DFT results

Formula  Space group  System  Theory  Remark  Result  experimental value
hexagonal NbSi2  -  (0001) facet, t_film = 4.4 Å  PBE  -  density of states within about 0.2 eV of the Fermi level 0.556 states/eV per atom  -
ordered In0.5Ga0.25Al0.25P  Cm  (010) facet, t_film = 10.0 Å  LDA  doubtful: it includes the strain energy of another functional's geometry  surface energy 0.8 J/m²  -
ordered InBr0.5I0.5  Amm2  two-dimensional crystal, 1-layer slab  rev-vdW-DF2  -  hole mass (harmonic mean over directions) 0.389 m_e  -
anatase TiO2  I4_1/amd  -  HSE06  -  calculated band gap 3.6 eV  band gap = 3.18 eV (anatase)
Ti-Al compound TiAl2  -  (001) slab, thickness: approx. 12 Å  PBEsol  -  density of states at the Fermi level 0.384 states/eV per atom  -
tantalum tungsten zirconium selenide (TaW2ZrSe8)  Pmm2  -  LDA  doubtful: it includes the strain energy of another functional's geometry  formation energy -0.7 eV per atom  -
Si2CGe  P3m1  -  r2SCAN  -  density of states within about 0.4 eV of the Fermi level 0.142 states/eV per atom  -
ordered CdS0.5Se0.5  P3m1  (11-20) facet, t_film = 10.5 Å  MACE-MPA-0 (machine-learned potential)  -  surface energy 0.2 J/m²  -
6R-TaS2  R3m  Se_S defect (site 4 of 4), on 1 of 16 sublattice sites  r²SCAN+rVV10  -  lattice constant a 3.354 Å; lattice constant c 36.17 Å; mean distance from the doped site to its 3 nearest neighbours 2.615 Å; change in volume per atom 1.173 %  -
ordered In0.25Ga0.25Al0.5N  Pmm2  V_Ga (q = 0) defect, 32 atoms per supercell, pure elements as reference  MACE-MPA-0+D3(BJ) (machine-learned potential)  -  formation energy 7.5 eV  -
Sb2Se2Te  -  neutral Se vacancy (6-fold site) in a sheet, under -1.5% of biaxial strain in its plane, 35-atom cell  PBE  doubtful  ionization energy 4.8 eV  -
ordered TiGe0.5Si1.5  C2  (100) facet, t_film = 6.3 Å  PBEsol  -  work function 4.3 eV  -
NaNbO3  R3c  (11-20) surface, 11.0 Å film  PBEsol  -  ionization energy 6.5 eV  -
Cs2SnI6 double perovskite  -  V_Cs (q = 0) defect, 36-site supercell  PBE  doubtful: the moment doesn't fit the electron count, so bands are partly filled on this k-mesh  net spin moment of the cell 0.896 μB; largest spin moment on one atom 0.026 μB  -
Ba3ZrTiSnO9  Amm2  -  SevenNet-0 (machine-learned potential)  -  volume 14 Å³ per atom  -
beta1-NiZn  -  (110) facet, t_film = 11.5 Å  WC  doubtful: it includes the strain energy of another functional's geometry  surface energy 1.9 J/m²  -
In3Al2GaS2Se4  Cm  -  PBE+D3(BJ)  -  volume 26 Å³ per atom  -
Cu  Fm-3m  (111) facet, t_film = 16.8 Å  RPBE  doubtful: it includes the strain energy of another functional's geometry  surface energy 1.1 J/m²  Cu (Fm-3m): mean surface energy = 1.67 J/m²
ordered LuAl0.5Ga0.5B4  Amm2  -  r2SCAN  -  volume 10 Å³ per atom  -
tin oxide (SnO2)  P3_221  (0001) facet, t_film = 10.4 Å  MS2  doubtful: it includes the strain energy of another functional's geometry  surface energy 0.6 J/m²  -
rock-salt GdS  -  (110) facet, t_film = 5.9 Å  PBEsol  not the ground state  largest spin moment on one atom 6.856 μB  -
Li-Au compound Li2Au5  C2/m  -  PET-MAD-S 1.6 (machine-learned potential)  -  volume 16 Å³ per atom  -
MnP-type PtSi  -  (001) facet, t_film = 5.9 Å  PET-OMAD-S (machine-learned potential)  -  surface energy 1.6 J/m²  -
Co-Cu-Al compound Co2Cu2Al  Imm2  (110) facet, t_film = 8.3 Å  PBEsol  -  calculated band gap 0.0 eV  -
3R-MoSSe  R3m  two-dimensional crystal, 4-layer-thick film  r2SCAN  doubtful  work function 3.7 eV  -
scandium indium gallium nitride (Sc3InGa2N6)  C2/m  -  PET-OMAD-S (machine-learned potential)  -  volume 11 Å³ per atom  -
cobalt nickel oxide (CoNiO3)  R3c  -  PBEsol  doubtful: it includes the strain energy of another functional's geometry  formation energy -1.0 eV per atom  -
Al2PSb  R3m  (11-20) surface, 8.3 Å film  r2SCAN  -  mean distance to the nearest neighbour 2.419 Å; distance between the film's outermost nuclei 7.245 Å; shortest distance between two atoms 2.322 Å  -
MnNiTi2O6  R3  -  optB88-vdW  not the ground state  largest spin moment on one atom 4.301 μB  -
zinc-blende GaAs  F-43m  (110) surface, 18.3 Å film  Tersoff (force field)  -  surface energy 0.9 J/m²  surface energy = 0.76 J/m² ((110) face, fracture surface energy)
Si4GeC3  P-43m  -  PBE  -  highest zone-centre vibration of the computed cell 639.6 cm⁻¹; energy of mixing from SiGe and SiC in the F-43m structure 403.1 meV/atom  -
Co-Ni-Cu-Al compound CoNiCu2Al6  P3m1  V_Al (q = 0) defect (next to 3 Cu and 3 Ni), 30-site supercell  r2SCAN  -  density of states within about 0.4 eV of the Fermi level 0.282 states/eV per atom  -